Crystal  Space group  Case  Functional  Remark  Result  experiment
MgGeO3  R32  on the lattice of MgSiO3  DFT (PBEsol)  -  wavenumber of the lowest-lying optical phonon at the Brillouin zone centre (negative if imaginary) 243.5 1/cm  -
tetragonal SrHfN₂  P4/nmm  -  PET-OMat-S (machine-learned potential)  -  wavenumber of the lowest-lying optical phonon at the Brillouin zone centre (negative if imaginary) 74.89 1/cm; lattice thermal conductivity at room temperature, averaged over x, y and z 4.736 W/(m K); κph(300 K) perpendicular to the c axis 5.046 W/(m K); κL,c(300 K) 4.115 W/(m K); average lattice thermal conductivity of the isotopically pure crystal at room temperature 4.746 W/(m K)  -
orthorhombic yttrium orthoscandate  Imma  at p = 5 GPa  DFT (PBEsol)  -  wavenumber of the lowest-lying optical phonon at the Brillouin zone centre (negative if imaginary) -114.0 1/cm; one-third of the trace of the high-frequency dielectric tensor 4.781; n∞ (orientational average) 2.187  -
delta′-NbN  P63/mmc  +1.6% uniaxial strain along [0001], other dimensions held  r2SCAN meta-GGA  -  wavenumber of the lowest-lying optical phonon at the Brillouin zone centre (negative if imaginary) 171.5 1/cm; ρph(300 K) in the ab plane 22.87 μΩ-cm; phonon contribution to the c-axis resistivity at room temperature 17.88 μΩ-cm; λ 0.180; electronic mean free path at room temperature 14.91 nm  unstrained NbN (fcc, Fm-3m): resistivity 78 μΩ cm; unstrained NbN (phase not stated): resistivity 58 μΩ cm, electron–phonon coupling constant 0.95 (femtosecond pump-probe reflectivity)
tetragonal NaGaGeO₄  I4̄  -  DFT-LDA  doubtful: it relaxed to a cell whose proportions differ from the given one's by over 8%  wavenumber of the lowest-lying optical phonon at the Brillouin zone centre (negative if imaginary) 131.1 1/cm  -
orthorhombic Al₂BiSbO₈  Immm  -  DFT (PBEsol)  -  wavenumber of the lowest-lying optical phonon at the Brillouin zone centre (negative if imaginary) 69.79 1/cm  -
orthorhombic SrO₄Cl₂  Ccce  -  r²SCAN+D3(BJ)  -  wavenumber of the lowest-lying optical phonon at the Brillouin zone centre (negative if imaginary) 94.17 1/cm  -
BaMgAg2Si  I-4m2  on the lattice of BaMgAg2Al  r2SCAN meta-GGA  -  wavenumber of the lowest-lying optical phonon at the Brillouin zone centre (negative if imaginary) 59.28 1/cm  -